Computed values

compound, symmetry, case, theory, remark, result
monoclinic Sr2GeNAs (010) surface, P21/m, 3.9 Å film, DFT-LDA, -, ionization potential 3.40 eV
VAlF5, Immm, "(001) surface, 3.8 Å film", DFT (PBEsol), doubtful: the cell isn't fully relaxed, magnetic moment 0.43 μB/atom
orthorhombic V3Pt4Ni, Pmmm, "neutral platinum vacancy (Vac_Pt) (next to 4 Ni, 4 Pt and 4 V), 32-atom cell, from the pure elements", HSE06 hybrid DFT, doubtful: it includes the strain energy of another functional's geometry, formation energy 2.89 eV
rhombohedral Ti2V2CrC5, R3m, "neutral carbon vacancy (Vac_C) (next to 3 Cr and 3 V), 40-atom cell, from the pure elements", MACE-MPA-0 (machine-learned potential), -, formation energy -1.04 eV